{"compound": "hcp cadmium", "space_group": "No. 194", "system": "r2SCAN structure", "method": "HSE06", "ballistic conductance per unit area across the (0001) plane [×10¹⁵ S/m²]": 0.587, "ballistic conductance per unit area across the (10-10) plane [×10¹⁵ S/m²]": 0.573, "ballistic conductance per unit area across the (11-20) plane [×10¹⁵ S/m²]": 0.617, "ballistic conductance per unit area across the (10-11) plane [×10¹⁵ S/m²]": 0.603}
{"compound": "amorphous Si3N4 with 4.3 NH2 and 4.3 NH per nm²", "system": "reaction [C5HF6O2]* + HfCl4 → Cl* + [C5HF6O2]HfCl3 at a full inhibitor layer of hexafluoroacetylacetone (enol) (bound by Hhfac + NH2* → C5HO2F6* + NH3; 1.7 per nm²), less one molecule per cell,, 1.16 nm² cell", "method": "r2SCAN+rVV10", "remark": "not checked against measurements; from a constrained structure, not a true saddle; its edge-sharing tetrahedra may be unusually reactive; one patch of a glass that a learned potential made; other bonds change too; the slab has a lower form", "ETS − E(separated reactants) [eV]": 0.24, "activation energy Ea referenced to the adsorbed state [eV]": 2.11}
{"compound": "amorphous HfO2 with 6.7 OH per nm²", "system": "surface Hf atom (bonded to 6 O, and to O of the adsorbate; 2.3 Å below the adsorbate-free surface's top heavy atom; one of 2 alike) beside intact adsorbed acetone, coverage 0.84 per nm²", "method": "HSE06 ΔSCF on r2SCAN+rVV10 geometries", "remark": "its lab check passed, but had no case like this; one small patch, and a learned potential made the glass; a bond of the surface opens; less sure for a transition metal in a compound", "Hf 4f7/2 core-level shift with respect to the substrate line [eV]": 0.43}
{"compound": "amorphous InGaZnO4 generated with a cooling rate of 3 K/ps", "system": "O atom (neighbours Ga at 1.91 Å (which has 5 O), Zn at 1.94 Å (3 O), In at 2.12 Å (5 O); 2.93 Å from the defect) at an O vacancy (charge +1; the missing O was bonded to 1 In, 1 Ga and 2 Zn; nearest metals Ga at 1.6 Å, In at 2.1 Å, Zn at 2.5 Å, Zn at 2.5 Å and Zn at 3.7 Å)", "method": "LAK on r2SCAN geometries", "remark": "a learned potential made the glass; this form is never the stable one in HSE06", "s-orbital spin population in the atom's PAW sphere [electrons]": 0.005, "atomic p spin population (PAW sphere) [electrons]": 0.066}
{"compound": "Ge–H bond cleavage in the germanium cluster model Ge(GeH3)2F-H by HF2⁻ in aqueous solution", "system": "3 further explicit waters, etchant at 1 mol/L, associative path", "method": "PBE0-D3(BJ)/SMD//B3LYP-D4", "remark": "this method missed its lab check", "Gibbs free energy of the reactant complex relative to the separated reactants at 25 °C [kJ mol⁻¹]": 28.1, "ΔG(INT) vs. separated reactants (adduct, 25 °C) [kJ mol⁻¹]": 29.7, "relative Gibbs energy of TS2 (Ge-H cleavage and H transfer, 25 °C, separated reactants = 0) [kJ mol⁻¹]": 117.8, "free energy of the product complex with respect to the isolated reactants at 25 °C [kJ mol⁻¹]": 16.1}
{"compound": "cubic cobalt disilicide", "space_group": "No. 225", "system": "indium interstitial (In_i)", "method": "r2SCAN", "remark": "not checked against measurements; may not be converged with the cell's size", "defect formation energy relative to the lowest-energy In site at the Co-rich limit where a native defect becomes spontaneous [eV]": 2.97, "defect formation energy relative to the lowest-energy In site at the Si-rich limit where a native defect becomes spontaneous [eV]": 2.50, "relative formation energy of In (most stable site = 0) at chemical potentials midway between the two limits [eV]": 2.74}
{"compound": "rearranged hexagonal La2O3(0001) surface, hydroxylated with OH groups, with 0.8 F/nm² substituted one-for-one for OH", "system": "reaction OH(surface) + 1/2 F2(g) → F(surface) + 1/2 O2(g) + 1/2 H2(g), 1.20 nm² cell", "method": "rev-vdW-DF2//r2SCAN+rVV10", "remark": "not checked against measurements", "mean differential reaction energy over the range from zero to this coverage [eV]": -1.18}
{"compound": "amorphous HfSiO4", "system": "reaction Si-O + H2O → Si-OH + H-O of one molecule with one Si-O bond, at one 1.59 Å bond picked for a low transition state, with the attacked Si bonded to 4 O, and the leaving O to 1 Si and 1 Hf at an angle of 117° to the bond", "method": "r2SCAN on r2SCAN+rVV10 geometries", "remark": "the same calculation in r2SCAN+rVV10 missed its lab check on reaction energies; a learned potential made the glass; other bonds change too; the search is unsure in glasses with a metal; the attacked bond doesn't fully break", "overall reaction energy from the free gas molecule and guest-free glass to the product (negative if downhill) [eV]": -0.24}
{"compound": "non-crystalline In-Ga oxide of metal composition In:Ga = 1:1", "system": "O atom (bonded to 3 In; 3.91 Å from the defect) at an O vacancy holding two H (charge 0; as two H on metals; the missing O was bonded to 2 In and 1 Ga; nearest metals Ga at 1.9 Å, In at 2.1 Å, In at 2.2 Å, Ga at 3.6 Å and In at 3.7 Å)", "method": "LAK on r2SCAN geometries", "remark": "such values missed their lab check; a learned potential made the glass", "oxygen-17 quadrupolar coupling C_Q [MHz]": 5.43}
{"compound": "the gas-phase dissociative electron attachment e⁻ + GeBr → Ge⁻ + Br", "method": "B2GP-PLYP-D3(BJ)//ωB97X-D3(BJ)", "remark": "not checked against measurements", "thermochemical threshold at 0 K [eV]": 2.35}
{"compound": "sinoite (disilicon dinitride oxide)", "system": "chromium substitutional on silicon (Cr_Si), in its lowest form at each charge", "method": "HSE06", "remark": "the supercell may bias an open shell's anisotropy; not checked against measurements", "CTL (-1/-2) referenced to the valence band edge, cell volume changed hydrostatically by -1.5% [eV]": 5.130, "CTL (-1/-2) referenced to the valence band edge, cell volume changed hydrostatically by +1.5% [eV]": 4.996, "CTL (-1/-2) referenced to the valence band edge, -2% in-plane biaxial strain on (001) [eV]": 5.241, "CTL (-1/-2) referenced to the valence band edge, +2% in-plane biaxial strain on (001) [eV]": 4.900, "Fermi level above EV at which the stable charge state changes between -1 and -2, at -1% strain under uniaxial stress along [100] [eV]": 5.093, "Fermi level above EV at which the stable charge state changes between -1 and -2, at +1% strain under uniaxial stress along [100] [eV]": 5.029}
{"compound": "gaseous GeF4(OMe2)", "system": "name: (dimethyl ether)tetrafluorogermanium", "method": "ωB97X-D3(BJ)", "Hirshfeld partial charge on germanium [e]": 0.66, "lowest Hirshfeld (stockholder) charge at any one fluorine centre [e]": -0.25, "highest net charge on an individual fluorine atom from Hirshfeld population analysis [e]": -0.21, "Hirshfeld charge on the dimethyl ether ligand [e]": 0.23}
{"compound": "clean GaAs(001)-β2(2×4)", "system": "reaction GaCl3(g) → GaCl2* + Cl* (dissociative adsorption) at the two atoms of one dimer (bare As and bare As), the dimer is a top one, 2.55 nm² cell", "method": "ωB97M-V//r2SCAN+rVV10", "remark": "r2SCAN+rVV10 missed its lab check on barriers", "Ea (relative to the adsorbed state) [eV]": 2.98, "saddle-point energy relative to the separated reactants [eV]": 1.30, "Ea,rev [eV]": 2.17}
{"compound": "silicon-I", "system": "zinc-vacancy pair (Zn_Si–V_Si), net spin 1 μB at charge -1 and 2 μB at charge -2, in a metastable form at charge -2", "method": "HSE06", "remark": "it has rearranged away from the named sites; the spin is unsure", "ε(2−/−) − Ev [eV]": 0.96, "Ec − ε(2−/−) [eV]": 0.17}
{"compound": "interstitial O near the interface of amorphous Al2O3 on amorphous InGaZnO4", "system": "0.8 Å into the amorphous InGaZnO4 from interface 1, bonded to 1 O at charge +2, bonded to 1 Al + 1 Ga + 1 Zn at charge -2", "method": "r2SCAN", "remark": "one site in one model; a metastable level in HSE06; the glass itself may hold the carrier; includes a wider rearrangement of the stack; the defect moves or rebonds away from this site; not converged with the cell's size; the same calculation in HSE06 missed its lab check", "Et − Ev (0/-1), a-InGaZnO4 [eV]": 0.55, "Et − Ev (-1/-2), a-InGaZnO4 [eV]": 0.26}
{"compound": "bilayer of α-In2Se3 (fourfold side up) on α-In2Se3 (fourfold side down) in AbBcA BcAaB stacking", "system": "sites lettered from the bottom, anions in capitals", "method": "LDA", "remark": "not checked against measurements", "valence band edge Ev relative to the vacuum above the top surface [eV]": -5.062, "CBM energy referenced to the top-surface vacuum level [eV]": -4.648}
{"compound": "O2* → 2 O* on Cp-precovered Ru(0001) (1.9 Cp/nm²)", "system": "1.59 nm² cell", "method": "optB88-vdW//rev-vdW-DF2", "remark": "the same calculation in rev-vdW-DF2 missed its lab check on clean surfaces' barriers; the saddle is mainly another motion than the bond's breaking", "reverse barrier referenced to the products adsorbed separately [eV]": 3.77}
{"compound": "non-crystalline In-Ga oxide of metal composition In:Ga = 3:1", "system": "O atom (bonded to 4 In; 3.59 Å from the defect) at interstitial H (charge -1; as a hydroxyl; nearest metals In at 2.7 Å, In at 2.7 Å, In at 2.7 Å, In at 2.8 Å and In at 2.9 Å)", "method": "r2SCAN", "remark": "such values missed their lab check; a learned potential made the glass; it may ionize in a larger cell; metals trap two of the electrons, and in HSE06 such forms are almost never as stable as charge +1", "oxygen-17 quadrupolar coupling C_Q [MHz]": 4.57, "quadrupolar asymmetry parameter ηQ": 0.28}
{"compound": "gas-phase reaction Ni(CO)3(NMe3) → Ni(CO)3 + NMe3", "method": "a collision-limit estimate on ωB97M-V//PBE0-D3(BJ)", "remark": "not checked against measurements; unsure, as CCSD(T) disagrees; at the collision or kT/h limit", "log10 of the upper-bound first-order rate constant (s⁻¹) in the high-pressure limit at 400 °C": 13.1}
{"compound": "Si in place of one Co atom 0.9 Å below the Co/Si-terminated CoSi(100) surface", "system": "Si relaxes off the site", "method": "rev-vdW-DF2", "remark": "this method missed its lab check on pure metals; the clean slab may be magnetic", "formation energy of substitutional Si on the Co site, referenced to solid Si and ferromagnetic solid Co [eV]": 0.92}
{"compound": "non-crystalline Ga-Zn oxide of metal composition Ga:Zn = 1:1", "system": "Ga atom (neighbours O at 1.81, 1.84, 1.84 and 1.87 Å; nearest metal Ga at 3.00 Å; 4.94 Å from the defect) at an O vacancy (charge +1; the missing O was bonded to 2 Ga and 1 Zn; nearest metals Ga at 1.8 Å, Zn at 2.5 Å, Ga at 2.7 Å, Zn at 3.6 Å and Ga at 3.7 Å)", "method": "LAK on r2SCAN geometries", "remark": "not checked against measurements; a learned potential made the glass; the isotropic part lacks core polarization; this form is never the stable one in HSE06", "⁶⁹Ga isotropic hyperfine coupling constant [MHz]": 59.7, "principal hyperfine parameter Aii(⁶⁹Ga), smallest by absolute value [MHz]": 55.9, "⁶⁹Ga HFC tensor principal value of intermediate magnitude [MHz]": 56.4, "principal ⁶⁹Ga HFCC (largest in magnitude) [MHz]": 66.7}
{"compound": "trigonal silica", "space_group": "No. 152", "system": "α-quartz structure, in shear on (01-11) along [2-1-10], other stresses relaxed", "method": "RPBE", "remark": "the indices depend on the axes' setting, which may be turned 180° about c from the usual one", "true shear stress τ at γ = 1.4% [GPa]": 0.51, "true shear stress τ at γ = 3.5% [GPa]": 1.27, "true shear stress τ at γ = 7% [GPa]": 2.72, "true shear stress τ at γ = 10.5% [GPa]": 4.36, "true shear stress τ at γ = 14% [GPa]": 6.23, "true shear stress τ at γ = 17.5% [GPa]": 8.25}
{"compound": "wurtzite aluminum nitride", "space_group": "No. 186", "system": "hafnium substitutional on aluminum (Hf_Al), charge +1", "method": "PBEsol", "Hf-N bond length (3 nearest N atoms) [Å]": 2.01, "force constant k of the Hf–N stretch (3 nearest N atoms) [eV/Å²]": 16.5, "Hf–N distance (4th nearest N atom) [Å]": 2.04, "k_stretch(Hf–N) for the 4th nearest N [eV/Å²]": 13.5}
{"compound": "electron-induced dipolar dissociation of gaseous RhI(CO)3 into I⁻ and Rh(CO)3⁺", "method": "B2GP-PLYP-D3(BJ)//ωB97X-D3(BJ)", "remark": "not checked against measurements", "thermochemical threshold at 0 K [eV]": 7.45}